Calculations on Au1 Cu2 Zn1 (space group I4̄m2, No. 119) with DFT-PBEsol yield a volume of 13.3 Å³/atom.
With DFT-PBEsol, we obtain for Pt5Au (space group P2/m) a lattice constant a of 3.956 Å, a lattice constant b of 3.909 Å, a lattice constant c of 6.267 Å, a density of 21.15 g/cm³, a mean distance to the nearest neighbour of 2.766 Å and a mean distance from Au to its 12 nearest neighbours of 2.796 Å.
With LAK, we obtain for Ru2 Si1 (space group Fm3̄m, No. 225) a formation energy of -0.20 eV/atom.
Calculations on Ag2 In2 S1 Se1 Te2 (space group P1, No. 1) with DFT-PBEsol yield a transverse speed of sound in a polycrystal of 1.586 km/s and an elastic Debye temperature of 173.2 K.